First-principles data

Sr2ZrHfO6 (Fm-3m); r2SCAN; formation energy: -3.66 eV per atom
potassium metagallate (P4/mmm); LDA (remark: doubtful: it includes the strain energy of another functional's geometry); formation energy: -1.67 eV per atom
V2N3 (P-3m1); r2SCAN (remark: doubtful: it includes the strain energy of another functional's geometry); formation energy: -0.91 eV per atom
WMoO6 (P4/n); PBE; formation energy: -2.04 eV per atom
Ba2CoB6O12 (R-3); PBE+U; formation energy: -2.88 eV per atom
BAlPSb (P3m1); MACE-MPA-0 (machine-learned potential); formation energy: -0.08 eV per atom
KB2C6 (Amm2); r2SCAN (remark: doubtful: it includes the strain energy of another functional's geometry); formation energy: -0.09 eV per atom
HfNbO4 (Pmmn); PBE; formation energy: -2.84 eV per atom
Ga3PAsSb (Cm); PBE+D4; formation energy: -0.25 eV per atom
Zr3N (P6_322); SevenNet-l3i5 (machine-learned potential); formation energy: -1.00 eV per atom
ScSb2FeO6 (R3m); PBEsol; formation energy: -1.84 eV per atom
Rb4CoAuC4 (P-3m1); PBE; formation energy: 0.18 eV per atom
B2NSb (R3m); PBEsol; formation energy: 0.69 eV per atom
AuIn3 (I4/mmm); PW91 (remark: doubtful: it includes the strain energy of another functional's geometry); formation energy: 0.00 eV per atom
Hf3GeO8 (Pmmm); r2SCAN; formation energy: -3.31 eV per atom
Hf2ZrC3 (P2/m); PBEsol; formation energy: -1.00 eV per atom
aluminum tantalate (Cmmm); MACE-MPA-0 (machine-learned potential); formation energy: -3.06 eV per atom
HfZr2S6 (P-3m1); optB88-vdW (remark: doubtful: it includes the strain energy of another functional's geometry); formation energy: -1.80 eV per atom
Bi4S3Te3 (R3m); r2SCAN (remark: doubtful: it includes the strain energy of another functional's geometry); formation energy: -0.33 eV per atom
InGaP2 (R-3m); r2SCAN; formation energy: -0.04 eV per atom
Sn2Si3 (Cm); PBEsol; formation energy: 0.12 eV per atom
Cu4SbAs (P4mm); PET-OMAD-S (machine-learned potential); formation energy: 0.03 eV per atom
Au8O3S (P-42m); PBE (remark: doubtful: it includes the strain energy of another functional's geometry); formation energy: 0.09 eV per atom
In3P2As (Cm), Cm order with 50% unlike pairs; LDA (remark: doubtful: it includes the strain energy of another functional's geometry); formation energy: -0.20 eV per atom
YGa3 (Pm-3m); PET-OMat-S (machine-learned potential); formation energy: -0.52 eV per atom
HgGaO2 (Cmmm); WC (remark: doubtful: it includes the strain energy of another functional's geometry); formation energy: -1.09 eV per atom
PdPtSe4O10 (P-1); LDA (remark: doubtful: it includes the strain energy of another functional's geometry); formation energy: -0.88 eV per atom
tin disulfide (Pa-3); PBE+D3(BJ); formation energy: -0.32 eV per atom; vs lab value: SnS2 (P-3m1): formation enthalpy = -153.6 kJ/mol (298 K)
Ge4SeTe3 (C2/m); r2SCAN; formation energy: -0.02 eV per atom
PtCo2Si3 (P4/mmm); PET-OMat-S (machine-learned potential); formation energy: -0.31 eV per atom
InGa2Sb3 (P6_3mc); PBE; formation energy: -0.12 eV per atom
TiZr2NbSi8 (Pmm2); PBE; formation energy: -0.57 eV per atom